{"formula": "gas-phase ligand-exchange reaction SnH2(CH3)2 + SiH4 → SnH3(CH3) + SiH3CH3", "xc": "CCSD(T)//ωB97X-D3(BJ)", "remark": "not checked against measurements; its basis overbinds saddles with such heavy atoms, so the barrier is probably too low", "activation enthalpy at 298 K (from separated reactants, singlet path) [kJ/mol]": 266.0}
{"formula": "gas-phase ligand-exchange reaction SnH3Cl + BH3 → SnH4 + BH2Cl", "xc": "PBE0-D3(BJ)//ωB97X-D3(BJ)", "remark": "not checked against measurements", "activation enthalpy at 298 K (from separated reactants, singlet path) [kJ/mol]": -11.2}